DFT results

When GaIn₃As₄ [P-3m1, #164] is calculated with HSE06, the average volume per atom is 22.1 Å^3/atom.